Calculated properties

formula & space group & system & functional & result \\
\hline
MnNi$_{5}$Ag$_{6}$ & Immm, no. 71 & keeping the MnNi$_{5}$Zn$_{6}$ lattice & PBEsol & DOS within ~0.4 eV of E$_{F}$ 0.918 states/eV per atom; DOS spin polarization near E$_{F}$ -16.86 %; VRH shear modulus G 57.26 GPa; VRH-averaged elastic modulus E 161.9 GPa; largest atomic spin magnetic moment 3.583 μ_B; polycrystalline Poisson's ratio ν (Hill average) 0.413 \\
NaCl-type LuBi & - & - & LDA & DOS within ~0.4 eV of E$_{F}$ 0.171 states/eV per atom \\
R-phase NiTi & P$\bar{3}$, no. 147 & sheared by +2.25% between the [0001] and [1$\bar{1}$00] axes & optPBE-vdW & DOS within ~0.4 eV of E$_{F}$ 1.221 states/eV per atom \\
Zr3TiSe4 & Fdd2 & -2.4% biaxial strain in the (100) plane & r2SCAN & DOS within ~0.4 eV of E$_{F}$ 0.481 states/eV per atom; energy difference ΔE with respect to the unstrained lattice 14.52 meV atom⁻¹; average in-plane stress (tensile positive) -5.088 GPa \\
TiNbCo$_{2}$Cu & Ama2, no. 40 & - & HSE06 & DOS within ~0.4 eV of E$_{F}$ 0.507 states/eV per atom \\
Ca$_{2}$Sc$_{3}$O$_{6}$ & C2/m, no. 12 & - & r2SCAN & DOS within ~0.4 eV of E$_{F}$ 0.262 states/eV per atom; VRH shear modulus G 86.84 GPa; VRH-averaged elastic modulus E 214.2 GPa; polycrystalline Poisson's ratio ν (Hill average) 0.233; v$_{L}$ (polycrystal) 8.261 km/s; shear sound speed (polycrystalline) 4.872 km/s \\
Ta$_{2}$Co$_{9}$Ni & P4/mmm, no. 123 & - & HSE06 & DOS within ~0.4 eV of E$_{F}$ 0.266 states/eV per atom; DOS spin polarization near E$_{F}$ 37.90 %; largest atomic spin magnetic moment 1.677 μ_B \\
MnPd$_{10}$ & C2/m, no. 12 & - & r2SCAN & DOS within ~0.4 eV of E$_{F}$ 1.090 states/eV per atom; DOS spin polarization near E$_{F}$ -18.61 %; largest atomic spin magnetic moment 4.113 μ_B \\